Computed values

r²SCAN predicts that CaScSiO₅H (space group P2₁2₁2₁, no. 19) (ISPIN = 1) has a density ρ of 3.35 g/cm³ and a cohesive energy E_c of 6.07 eV per atom.

r²SCAN predicts that Ga₃Mn₅ (space group Cmmm, no. 65) has a formation energy of -0.18 eV per atom.